tetragonal CoPt2V in I4/mmm, neutral Co vacancy (Vac_Co) by r2SCAN => M_tot(with vacancy) − M_tot(pristine) 2.77 Bohr magnetons